DFT results

* GaIn2As2Sb (P3m1, #156): RPBE near-Fermi-level density of states (DOS, window half-width ≈ 0.4 eV) 0.074 states/eV per atom
* VZrF6 (I4/mmm, #139), Ta atom occupying a Zr lattice site, substituted fraction x = 1/4: PBEsol substitution energy 4.15 eV
* InAgI4 (P2/m, #10), freestanding sheet, 3-layer: HSE06@PBE computed direct band gap 1.554 eV
* Zn3Mg3Se5O (R3, #146), neutral vacancy on the Zn sublattice (site 1 of 3), 24-site supercell: PBEsol (remark: doubtful: the moment doesn't fit the electron count, so bands are partly filled on this k-mesh) total spin moment ms of the cell 1.486 μB, maximum local spin moment 0.277 μB
* B6P5N (Cm), neutral B vacancy (site 2 of 4), 36-atom cell: GFN1-xTB (tight binding) computed width of the largest electronic gap close to EF 1.578 eV, computed E_LUMO − E_HOMO 0.000 eV
* ScAlN2 (Cm), Si substituting for Al (site 1 of 2), 1 in 9: PET-OMat-S (machine-learned potential) substitution energy 0.17 eV
* In5P2As3 (R3m, #160): PBEsol enthalpy of formation -0.19 eV atom⁻¹
* Sb2BiBrI2 (P21, #4), neutral Bi-on-Br antisite defect, 36-site supercell: PBE+D3(BJ) average outward displacement of the defect's nearest neighbors -0.128 angstrom, maximum change in position of a host atom 0.608 angstrom
* Hf2MgN3I (P4/mmm, #123): PBE lattice parameter a 3.174 angstrom, c 10.61 angstrom, density ρ 8.543 g cm⁻³, ⟨dNN⟩ 2.300 angstrom, smallest interatomic separation 2.114 angstrom
* Pt2Mo (Immm, #71), (010) surface plane, 5.9 Å thick film: PBE near-Fermi-level density of states (DOS, window half-width ≈ 0.2 eV) 1.325 states/eV per atom
* silicon(IV) oxide (P21, #4), (100) surface plane, 4.3 Å thick film: PET-OMAD-S (machine-learned potential) surface energy σ 0.55 J/m² [experiment: SiO2 (amorphous): mean surface energy = 0.26 J/m² (296 K, total surface energy (enthalpy), heat of solution)]
* Al3Ga3As5Sb (P3m1, #156), neutral interstitial Al, 36-atom supercell, elemental reference states: PBE (remark: doubtful) formation energy E_f 2.15 eV
* ZnCdSeTe (R3m, #160), (11-20) surface plane, 8.8 Å thick film: PBE ⟨dNN⟩ 2.543 angstrom, height difference between the highest and lowest nuclei in the film 7.001 angstrom, smallest interatomic separation 2.416 angstrom
* AlScCTe (R3m, #160), neutral interstitial H atom, 28-site supercell: PBEsol maximum change in position of a host atom 0.171 angstrom
* tetragonal zirconium(IV) oxide, (100) surface plane, 10.7 Å thick film: PBE computed direct band gap 3.465 eV [experiment: ZrO2 (tetragonal, P42/nmc): smallest direct gap = 5.87 eV (film, nanostructure, 5 nm layers in Al2O3 nanolaminate, Al2O3 absorption subtracted, optical transmission and reflection)]
* Mo2W2Ge3Si5 (Pm, #6): PBE near-Fermi-level density of states (DOS, window half-width ≈ 0.4 eV) 0.169 states/eV per atom
* Pt2LaGeSi (P4/nmm, #129), (100) surface plane, 4.4 Å thick film: PBE ⟨dNN⟩ 2.559 angstrom, height difference between the highest and lowest nuclei in the film 2.798 angstrom, smallest interatomic separation 2.455 angstrom
* NbTiSi4 (F222, #22), (110) surface plane, 8.3 Å thick film: PBEsol ⟨dNN⟩ 2.497 angstrom, height difference between the highest and lowest nuclei in the film 7.487 angstrom, smallest interatomic separation 2.438 angstrom
* cubic mercury(II) telluride (F-43m, #216), (110) surface plane, 7.1 Å thick film: PBE surface energy σ 0.13 J/m²
* chromic fluoride (R-3c, #167): PBEsol lattice parameter a 4.931 angstrom, c 13.20 angstrom [experiment: a = 4.989, c = 13.219 Å (VF3 type)]
* Au (Fm-3m), Pt substituting for Au, 1 in 27: PET-OMat-S (machine-learned potential) substitution energy -0.04 eV
* CaMgSi (Pnma), (001) surface, 12.4 Å film: HSE06 (remark: doubtful: the step to a band edge, which was taken from another method's bands, may not hold here) conduction band minimum below the vacuum level 2.25 eV
* Ba3LiN (P63/mmc, #194), In atom occupying a Li lattice site, substituted fraction x = 1/6: PBEsol substitution energy -0.91 eV
* beta-molybdenum diboride (R-3m, #166): PBEsol (remark: doubtful: it includes the strain energy of another functional's geometry) enthalpy of formation -0.53 eV atom⁻¹ [experiment: MoB2 (hexagonal, P6/mmm): formation enthalpy = -96.2 kJ/mol (298 K)]